Within r2SCAN+rVV10, a free-standing (001) film of 6 cation layers cut from monoclinic (P21/c) ZrO2 (with 2 × (O replaced by 2 F) on each face per 27 Å² cell) (remark: not checked against measurements) is found to have a mean cation Bader charge Q_B in cation layer 1 from the surface, averaged over the upper and lower faces of 2.77 e, a mean cation Bader charge Q_B in cation layer 2 from the surface, averaged over the upper and lower faces of 2.67 e and a mean cation Bader charge Q_B in cation layer 3 from the surface, averaged over the upper and lower faces of 2.67 e.
Within r2SCAN+rVV10, a free-standing (011) slab of monoclinic (P21/c) HfO2 with 8 cation layers (+3% in-plane biaxial strain, unpassivated) (remark: not checked against measurements) is found to have a mean cation Bader charge Q_B in cation layer 1 from the surface, averaged over the upper and lower faces of 2.58 e, a mean cation Bader charge Q_B in cation layer 2 from the surface, averaged over the upper and lower faces of 2.65 e, a mean cation Bader charge Q_B in cation layer 3 from the surface, averaged over the upper and lower faces of 2.66 e and a mean cation Bader charge Q_B in cation layer 4 from the surface, averaged over the upper and lower faces of 2.66 e.
a free-standing (111) film of 5 cation layers cut from polar orthorhombic (Pca21) Hf0.5Zr0.5O2 (polar axis c, Hf and Zr in alternate planes, with 1 × (3 O replaced by 2 N) on each face per 45 Å² cell) was studied in r2SCAN+rVV10 (remark: not checked against measurements), where its mean QTAIM charge of the cations in cation plane 1 from the surface at the positive end of the polarization equals 2.58 e, its mean QTAIM charge of the cations in cation plane 2 from the surface at the positive end of the polarization equals 2.61 e, its mean QTAIM charge of the cations in cation plane 3 from the surface at the positive end of the polarization equals 2.67 e, its mean QTAIM charge of the cations in cation plane 4 from the surface at the positive end of the polarization equals 2.63 e and its mean QTAIM charge of the cations in cation plane 5 from the surface at the positive end of the polarization equals 2.58 e.